Computed values

Ti<sub>4</sub>Cu<sub>3</sub>Hg in I4/mmm, no. 139 by DFT-PBEsol -> calculated VBM–CBM gap 0.00 eV